Computed values

Sc$_{2}$Au$_{2}$Zn$_{3}$ in C2/m, monoclinic, +2.4% biaxial strain in the (100) plane / DFT (PBEsol) / theoretical band-gap energy: 0.00 eV
Ti$_{3}$WN$_{6}$ in Cmc2$_{1}$, orthorhombic, on the lattice of Zr3WN6 / hybrid DFT (HSE06) / theoretical band-gap energy: 1.87 eV
GaNbO$_{4}$ in P1, triclinic, P1 order with 59% unlike pairs / DFT (r2SCAN) / theoretical band-gap energy: 2.69 eV
RbKSrCr$_{2}$O$_{8}$ in R3m, rhombohedral, +4.5% biaxial strain in the (0001) plane, other dimensions held / r²SCAN+rVV10 / theoretical band-gap energy: 3.18 eV